Computed values

1. C$_{22}$H$_{28}$N$_{4}$O$_{6}$ (P-1, No. 2): r2SCAN+rVV10 electron DOS effective mass 4.2 m_0, effective density of states in the conduction band at 300 K 2.1e+20 cm^-3, energy separation to the next conduction band 0.15 eV, density of states effective mass of holes 17 m_0, N$_{V}$ (300 K) 1.8e+21 cm^-3, VB1–VB2 splitting 0.10 eV
2. Tb$_{2}$SiO$_{4}$Se (Pbcm, No. 57): r2SCAN meta-GGA electron DOS effective mass 2.9 m_0, effective density of states in the conduction band at 300 K 1.2e+20 cm^-3, energy separation to the next conduction band 0.03 eV, hole effective mass 0.96 m_0, density of states effective mass of holes 5.0 m_0, N$_{V}$ (300 K) 2.8e+20 cm^-3
3. KSbTe$_{2}$S$_{6}$ (R3, No. 146): r2SCAN+rVV10 electron DOS effective mass 1.6 m_0, effective density of states in the conduction band at 300 K 5e+19 cm^-3, energy separation to the next conduction band 0.07 eV, hole effective mass 1.3 m_0, density of states effective mass of holes 1.1 m_0, N$_{V}$ (300 K) 2.8e+19 cm^-3
4. Cd$_{2}$SiS$_{4}$ (I-42m, No. 121): r2SCAN+rVV10 electron DOS effective mass 0.27 m_0, effective density of states in the conduction band at 300 K 3.4e+18 cm^-3, energy separation to the next conduction band 1.47 eV, hole effective mass 0.91 m_0, density of states effective mass of holes 1.4 m_0, N$_{V}$ (300 K) 4.1e+19 cm^-3
5. Sr3FeMoO7 (I4mm): r2SCAN+U electron DOS effective mass 20 m_0, effective density of states in the conduction band at 300 K 2.3e+21 cm^-3, ΔE to next CB (same spin) 0.00 eV, hole effective mass 1.6 m_0, density of states effective mass of holes 2.7 m_0, N$_{V}$ (300 K) 1.1e+20 cm^-3
6. Ba$_{6}$ZnCo$_{5}$Si$_{6}$O$_{24}$ (P1, No. 1): r2SCAN+U electron DOS effective mass 0.55 m_0, effective density of states in the conduction band at 300 K 1e+19 cm^-3, ΔE to next CB (same spin) 0.15 eV, energy distance to the bottom of the conduction band of opposite spin 0.00 eV, density of states effective mass of holes 15 m_0, N$_{V}$ (300 K) 1.4e+21 cm^-3
7. GaRhO$_{3}$ (R-3, No. 148): r2SCAN meta-GGA electron DOS effective mass 3.2 m_0, effective density of states in the conduction band at 300 K 1.4e+20 cm^-3, energy separation to the next conduction band 0.63 eV, hole effective mass 6.1 m_0, density of states effective mass of holes 18 m_0, N$_{V}$ (300 K) 1.9e+21 cm^-3
8. Rb$_{3}$Sc$_{3}$TiS$_{8}$ (R-3m, No. 166): r2SCAN+rVV10 electron DOS effective mass 1.4 m_0, effective density of states in the conduction band at 300 K 4.3e+19 cm^-3, energy separation to the next conduction band 0.06 eV, hole effective mass 0.68 m_0, density of states effective mass of holes 1.8 m_0, N$_{V}$ (300 K) 6.2e+19 cm^-3
9. FrF$_{5}$ (C2/c, No. 15): r2SCAN meta-GGA electron DOS effective mass 4.7 m_0, effective density of states in the conduction band at 300 K 2.6e+20 cm^-3, energy separation to the next conduction band 0.47 eV, hole effective mass 2.1 m_0, density of states effective mass of holes 5.2 m_0, N$_{V}$ (300 K) 3e+20 cm^-3
10. C$_{10}$H$_{16}$N$_{2}$O$_{7}$ (P1, No. 1): r2SCAN+rVV10 electron DOS effective mass 11 m_0, effective density of states in the conduction band at 300 K 9.4e+20 cm^-3, energy separation to the next conduction band 0.26 eV, hole effective mass 29 m_0, density of states effective mass of holes 14 m_0, N$_{V}$ (300 K) 1.3e+21 cm^-3
11. Sr2CdZnO2S2 (P3m1): r2SCAN meta-GGA electron DOS effective mass 0.28 m_0, effective density of states in the conduction band at 300 K 3.8e+18 cm^-3, energy separation to the next conduction band 0.64 eV, hole effective mass 1.3 m_0, density of states effective mass of holes 2.5 m_0, N$_{V}$ (300 K) 9.8e+19 cm^-3
12. Ba$_{2}$AmB$_{6}$O$_{12}$ (R-3, No. 148): r2SCAN meta-GGA electron DOS effective mass 0.34 m_0, effective density of states in the conduction band at 300 K 5e+18 cm^-3, ΔE to next CB (same spin) 1.51 eV, energy distance to the bottom of the conduction band of opposite spin 0.18 eV, hole effective mass 44 m_0, density of states effective mass of holes 20 m_0
13. Cs$_{3}$Y$_{3}$NpSe$_{8}$ (R-3m, No. 166): r2SCAN+rVV10 electron DOS effective mass 5.6 m_0, effective density of states in the conduction band at 300 K 3.4e+20 cm^-3, ΔE to next CB (same spin) 0.02 eV, energy distance to the bottom of the conduction band of opposite spin 0.81 eV, hole effective mass 1.8 m_0, density of states effective mass of holes 1.2 m_0
14. AcInO$_{3}$ (Pnma, No. 62): r2SCAN meta-GGA electron DOS effective mass 0.36 m_0, effective density of states in the conduction band at 300 K 5.3e+18 cm^-3, energy separation to the next conduction band 2.44 eV, hole effective mass 1.4 m_0, density of states effective mass of holes 2.4 m_0, N$_{V}$ (300 K) 9.3e+19 cm^-3
15. Rb$_{2}$AgCl$_{3}$ (Pnma, No. 62): r2SCAN+rVV10 electron DOS effective mass 0.45 m_0, effective density of states in the conduction band at 300 K 7.5e+18 cm^-3, energy separation to the next conduction band 0.33 eV, hole effective mass 6.8 m_0, density of states effective mass of holes 10 m_0, N$_{V}$ (300 K) 8.2e+20 cm^-3
16. C$_{17}$H$_{16}$O$_{4}$S$_{2}$ (C2/c, No. 15): r2SCAN+rVV10 electron DOS effective mass 6.5 m_0, effective density of states in the conduction band at 300 K 4.2e+20 cm^-3, energy separation to the next conduction band 0.08 eV, hole effective mass 4.8 m_0, density of states effective mass of holes 4.5 m_0, N$_{V}$ (300 K) 2.4e+20 cm^-3
17. In$_{2}$GeSe$_{4}$ (C2/m, No. 12): r2SCAN+rVV10 electron DOS effective mass 0.49 m_0, effective density of states in the conduction band at 300 K 8.6e+18 cm^-3, energy separation to the next conduction band 1.00 eV, hole effective mass 0.33 m_0, density of states effective mass of holes 0.93 m_0, N$_{V}$ (300 K) 2.3e+19 cm^-3
18. C$_{14}$H$_{10}$F$_{2}$N$_{2}$ (P2$_{1}$/c, No. 14): r2SCAN+rVV10 electron DOS effective mass 7.9 m_0, effective density of states in the conduction band at 300 K 5.6e+20 cm^-3, energy separation to the next conduction band 0.00 eV, hole effective mass 3.8 m_0, density of states effective mass of holes 3.7 m_0, N$_{V}$ (300 K) 1.8e+20 cm^-3
19. Eu$_{2}$TeI$_{2}$ (R-3m, No. 166): r2SCAN+rVV10 electron DOS effective mass 1.7 m_0, effective density of states in the conduction band at 300 K 5.5e+19 cm^-3, ΔE to next CB (same spin) 1.34 eV, energy distance to the bottom of the conduction band of opposite spin 0.46 eV, hole effective mass 5.5 m_0, density of states effective mass of holes 5.2 m_0
20. YSbO$_{4}$ (P-1, No. 2): r2SCAN meta-GGA electron DOS effective mass 0.54 m_0, effective density of states in the conduction band at 300 K 1e+19 cm^-3, energy separation to the next conduction band 1.55 eV, hole effective mass 12 m_0, density of states effective mass of holes 13 m_0, N$_{V}$ (300 K) 1.1e+21 cm^-3
21. CoO$_{2}$ (Pnma, No. 62): r2SCAN+U electron DOS effective mass 6.2 m_0, effective density of states in the conduction band at 300 K 3.9e+20 cm^-3, ΔE to next CB (same spin) 0.15 eV, hole effective mass 2.1 m_0, density of states effective mass of holes 3.4 m_0, N$_{V}$ (300 K) 1.6e+20 cm^-3
22. C$_{16}$H$_{17}$NO$_{4}$S$_{2}$ (P-1, No. 2): r2SCAN+rVV10 electron DOS effective mass 2.7 m_0, effective density of states in the conduction band at 300 K 1.1e+20 cm^-3, energy separation to the next conduction band 0.11 eV, hole effective mass 10 m_0, density of states effective mass of holes 8.6 m_0, N$_{V}$ (300 K) 6.3e+20 cm^-3
23. RuO(SO4) (C2/c): r2SCAN meta-GGA electron DOS effective mass 5.4 m_0, effective density of states in the conduction band at 300 K 3.1e+20 cm^-3, ΔE to next CB (same spin) 0.00 eV, hole effective mass 0.64 m_0, density of states effective mass of holes 5.4 m_0, N$_{V}$ (300 K) 3.2e+20 cm^-3
24. InRhTeO6 (P-31c): r2SCAN meta-GGA electron DOS effective mass 0.37 m_0, effective density of states in the conduction band at 300 K 5.7e+18 cm^-3, energy separation to the next conduction band 1.74 eV, hole effective mass 5.3 m_0, density of states effective mass of holes 15 m_0, N$_{V}$ (300 K) 1.4e+21 cm^-3